{"formula": "one Sc atom on free-standing graphene with a 555-777 divacancy", "case": "adsorbed state, 70-atom supercell of the sheet", "xc": "r²SCAN+rVV10", "adatom-side work function [eV]": 3.22}
{"formula": "calcium fluoride (CaF2)", "sg": "Fm-3m", "case": "Ir replacing Ca (IrCa)", "xc": "DFT-HSE06", "remark": "this charge state isn't settled", "nearest-neighbour Ir–F distance, charge state -1 [Å]": 2.03, "Ir dopant offset from the lattice site at q = -1 [Å]": 1.31, "nearest-neighbour Ir–F distance, charge state -3 [Å]": 2.06, "Ir dopant offset from the lattice site at q = -3 [Å]": 1.31, "nearest-neighbour Ir–F distance, charge state -4 [Å]": 2.56, "Ir dopant offset from the lattice site at q = -4 [Å]": 1.21}
{"formula": "gallium(III) arsenide (GaAs)", "case": "Ta interstitial (Ta_i), charge +2, spin 3/2, about Td symmetry, nucleus: As with 4 Ga at 2.48 to 2.54 Å and 1 Ta at 2.84 Å, 2.84 Å from the atom with the most spin, mean of 6 alike", "xc": "DD-PBE0 on HSE06 geometries", "remark": "the isotropic part lacks core polarization", "A_iso(⁷⁵As) [MHz]": -2.91, "⁷⁵As dipolar hyperfine coupling A_dip (A∥ = A_iso + 2A_dip) [MHz]": 12.2}
{"formula": "AlHF* on Al-terminated Ni2Al3(10-11)", "xc": "r²SCAN+rVV10//rev-vdW-DF2", "remark": "the same calculation in rev-vdW-DF2 missed its lab check", "E_form (ref. Al(s), HF(g)) [eV]": -2.27}
{"formula": "first transition state in the aqueous oxidation of the Si-H bond of SiH2(OH)-H by peracetic acid", "case": "3 further explicit waters, etchant at 1 mol/L, multistep oxidation; at this point: Si-O forms and 2 H transfers", "xc": "ωB97M-V/SMD//B3LYP-D4", "Wiberg bond index (WBI) for the Si-H bond to the departing group": 0.87, "IAO-derived charge of the silicon center [e]": 1.00, "IAO atomic charge on the departing H atom [e]": -0.21, "Wiberg bond index of the forming Si–O bond": 0.37}
{"formula": "monoclinic ZrO2", "sg": "P21/c", "case": "Ag on Zr's site, charge -2, spin 1/2, about C1 symmetry, nucleus: Zr with 7 O at 1.97 to 2.28 Å, 3.84 Å from the atom with the most spin", "xc": "r²SCAN on HSE06 geometries", "remark": "hardly checked against measurements for such a metal; the isotropic part is numerically unsure by about 3 MHz; the isotropic part lacks core polarization; in a test radical the isotropic part was over 25% off the all-electron value", "⁹¹Zr isotropic hyperfine coupling constant [MHz]": -4.54}
{"formula": "β-Ga2O3", "sg": "C2/m", "case": "Al on Ga's site next to Fe on Ga's site, charge 0, spin 5/2, on the Ga site with 6 O at a mean 2.00 Å and the Ga site with 6 O at a mean 2.00 Å, about C1 symmetry, nucleus: O with 3 Ga at 1.86 to 2.08 Å and 1 Fe at 2.05 Å, 2.05 Å from the atom with the most spin", "xc": "r²SCAN on HSE06 geometries", "CQ(¹⁷O) [MHz]": -2.62, "integrated spin magnetization in the atom's Voronoi volume [electrons]": 0.096}
{"formula": "gallium(III) phosphide (GaP)", "case": "vacancy–O defect pair (VGa–OP), charge 0, C3v symmetry, local vibrational mode: the highest of 2, 2-fold degenerate", "xc": "RPBE at r²SCAN's lattice", "vibrational wavenumber in the harmonic approximation using a cell with 64 sites and a single k point [cm^-1]": 422}
{"formula": "interphase-boundary diffusion of Ag along coincidence-matched Cu(111)/N-terminated WC-prototype TaN(0001)", "case": "coincidence-site match of 4:3 surface cells, θ = 30°, TaN strain -0.6%, -0.6%", "xc": "RPBE", "remark": "the same calculation in r2SCAN missed its lab check; an idealized interface", "activation energy for migration of the Ag–vacancy pair on Cu sites along [-101] [eV]": 0.69, "activation energy for migration of the Ag–vacancy pair on Cu sites along [1-21] [eV]": 0.69}
{"formula": "a-InZnO (In:Zn = 1:2)", "case": "O atom (bonded to 1 In and 3 Zn; 4.00 Å from the defect) at an O vacancy holding two H (charge 0; as two H on metals; the missing O was bonded to 1 In and 3 Zn; nearest metals Zn at 1.9 Å, Zn at 2.0 Å, In at 2.1 Å, Zn at 2.7 Å and Zn at 2.9 Å)", "xc": "DFT-r2SCAN", "remark": "such values missed their lab check; a learned potential made the glass", "C_Q (e²qQ/h) of ¹⁷O [MHz]": -4.30, "EFG asymmetry parameter η": 0.33}
{"formula": "N_O in amorphous In-Zn oxide (In:Zn = 1:5)", "case": "at an O position whose bonds measured 2.08 and 2.08 Å to Zn and 2.20 and 2.31 Å to In before the defect was created", "xc": "HISS", "remark": "a learned potential made the glass; not checked against measurements, and a related check on crystals missed; a single hole may be bound too weakly; one site in one model; includes a lasting rearrangement of the glass", "Ec − ε(+/0) [eV]": 0.77, "ε(+/0) − Ev [eV]": 2.18}
{"formula": "Re diffusion in bulk hcp Ru", "xc": "DFT-r2SCAN", "remark": "this method missed its lab check", "vacancy-mediated migration barrier of substitutional Re on Ru sites, as an Re–vacancy pair [eV]": 2.46}
{"formula": "NH2/NH-terminated β-Si3N4(0001) (6.0 and 6.0 nm⁻², respectively)", "case": "reaction N-H* + N-Zr(NMe2)3* → (N)2Zr(NMe2)2* + HNMe2 (later ligand exchange; following N-H* + Zr(NMe2)4 → N-Zr(NMe2)3* + HNMe2; the grafted Zr is bonded to one NH and one NH2 of the surface), in-plane supercell area of 1.50 nm²", "xc": "HSE06-D3(BJ)//r²SCAN+rVV10", "remark": "may be largely strain", "calculated post-reaction bandgap of the thin slab with surface states included and any volatile product desorbed [eV]": 3.98, "highest occupied level of the slab relative to the vacuum level after the reaction and removal of any gaseous product [eV]": -5.10, "E_LUMO of the reacted slab vs. vacuum (any gas-phase product removed) [eV]": -1.12}
{"formula": "a Si vacancy near the interface of Si3N4 on Si(111)", "case": "4.6 Å into the Si from interface 1, at a site bonded to 4 Si", "xc": "DFT-HSE06", "remark": "one site in one model; a nearby site is lower; a lower state of another sort isn't counted; this method missed its lab check", "charge transition level above the Si VBM for 0 → -1, at the fixed geometry of the initial charge state [eV]": 0.96, "Franck-Condon relaxation energy in charge state -1 after the vertical transition from 0 [eV]": 0.17, "charge transition level above the Si VBM for -1 → 0, at the fixed geometry of the initial charge state [eV]": 0.64, "Franck-Condon relaxation energy in charge state 0 after the vertical transition from -1 [eV]": 0.15, "configuration coordinate displacement ΔQ for the 0/-1 transition [amu^½ Å]": 2.1}
{"formula": "Si diffusion along the coincidence interface of Cu(111) with Si-terminated 3C-SiC(111)", "case": "matched at 13:9 surface cells, rotated by 13.9°, SiC strained by -1.4% and -1.4%", "xc": "RPBE", "remark": "the same calculation in r2SCAN missed its lab check; an idealized interface; may depend on the cell's width", "Si interstitial(cy) migration barrier along [-101] [eV]": 0.79, "Si interstitial(cy) migration barrier along [1-21] [eV]": 0.79}
{"formula": "silicon (Si)", "case": "Zn–Se defect pair (ZnSi–SeSi), charge +1, spin 1/2, about Cs symmetry, nucleus: Si with 3 Si at 2.32 to 2.35 Å and 1 Zn at 2.40 Å, with the most spin, mean of 2 alike", "xc": "DFT-HSE06", "remark": "probably depends on the cell's size; the isotropic part lacks core polarization", "weakest principal silicon-29 hyperfine coupling [MHz]": -29.3, "²⁹Si hyperfine parameter A2 (principal values ordered by magnitude) [MHz]": -30.5, "²⁹Si principal hyperfine coupling constant of largest magnitude [MHz]": -93.8}
{"formula": "amorphous Zn2SiO4", "case": "reaction Zn-O + HF → Zn-F + H-O of one molecule with one Zn-O bond, at one 2.09 Å bond picked as typical, with the attacked Zn bonded to 4 O, and the leaving O to 1 Si and 3 Zn at angles of 89°, 104° and 121° to the bond, in the product", "xc": "r²SCAN+rVV10", "remark": "a learned potential made the glass; other bonds change too; the molecule falls apart with no barrier", "Zn–O distance for the scissile bond (attacked to departing atom) [Å]": 2.87, "Zn–F distance (attacked atom to the molecule's F) [Å]": 2.16, "distance between the F of the molecule and the transferred H [Å]": 1.35, "O(leaving)–H(transferred) distance [Å]": 1.05}
{"formula": "bilayer of H-MoSTe (Te-Mo-S from the bottom) on MoSe2 in AbA BcB stacking", "case": "stacking written from the bottom layer up, anion sites capitalized, lattice mismatch fully accommodated by strain", "xc": "optB86b-vdW", "remark": "not checked against measurements; sensitive to the choice of valence shells", "vertical distance between the nearest atomic planes of adjacent layers [Å]": 3.401}
{"formula": "amorphous InGaZnO4 with 6.9 OH per nm²", "case": "N atom (bonded to 2 C and Hf; N-C 1.45 Å, N-Hf 2.08 Å) of intact adsorbed Hf(NEtMe)4, coverage 0.43 per nm²", "xc": "PBEsol ΔSCF on r²SCAN+rVV10 geometries", "remark": "its lab check passed, but had no case like this; one small patch, and a learned potential made the glass; the surface is metastable, as it has a lower form; at best metastable, as a reacted form is lower", "N 1s core ionization energy (relative to the vacuum level of the surface with no adsorbate, calibrated using one experimental peak) [eV]": 402.37}
{"formula": "Ta(C4H3O6)(OH)4²⁻ (aq)", "case": "distorted octahedral, singlet, ligand bound by 1 alcohol O and 1 carboxyl O, protonated at alcohol O; ligand, in any protonation state: L-tartrate", "xc": "ωB97M-V/SMD//B3LYP-D4 with no outer waters", "WBI for Ta–O (ligand alcohol donor)": 0.77, "Ta-O(carboxyl) bond order (Wiberg)": 0.41, "min. Ta–O(hydroxo) Wiberg bond order (WBO)": 0.77, "Ta–OH Wiberg bond order (highest value)": 0.86}
{"formula": "the reaction cyclo[CH(SiI2)CHCHCHCH]* → (Cp)* + SiI2* on Ni/Si-terminated NiSi(010) (axes b < a < c)", "xc": "rev-vdW-DF2", "remark": "the barrier may be far too high, as the path may not begin at the reactant's lowest pose", "d(Si–C) at the transition state for the bond being cleaved [Å]": 2.42, "imaginary frequency of the transition state (magnitude, rigid slab) [cm^-1]": 234, "q_ads(TS), net Bader charge [e]": -1.45, "change in forward activation energy on including zero-point energy [eV]": -0.07}
{"formula": "SiH2CH3 adsorbed on CsCl-type RuSi(110), Ru/Si termination, Cl precoverage 7.2 nm⁻²", "case": "in-plane cell area 0.97 nm²", "xc": "rev-vdW-DF2", "remark": "this method missed its lab check on clean surfaces; the surface itself rearranges", "reaction energy to form it from the gases CH4, SiH4 and H2 [eV]": -0.62, "E_ads − E_ads(clean surface), positive if weaker [eV]": 0.55}
{"formula": "bilayer of α-In2Se3-type Al2Te3 (fourfold side down) on α-In2Se3-type Al2Te3 (fourfold side up) midway between AcBbA BaAcB and AcBbA CbBaC stacking", "case": "stacking listed bottom to top, anions in uppercase", "xc": "optB86b-vdW", "remark": "not checked against measurements; sensitive to the choice of valence shells", "energy relative to AcBbA BaAcB stacking [meV per unit cell]": 16.57, "vertical distance between the nearest atomic planes of adjacent layers [Å]": 3.621}
{"formula": "parallel bilayer of GaSe-type InTe sliding from AbbA BccB to AbbA CaaC stacking", "case": "stacking listed bottom to top, anions in uppercase", "xc": "optB86b-vdW", "remark": "the same calculation in r2SCAN+rVV10 missed its lab check; sensitive to the choice of valence shells", "FK-model width of a shear domain boundary [nm]": 3.17}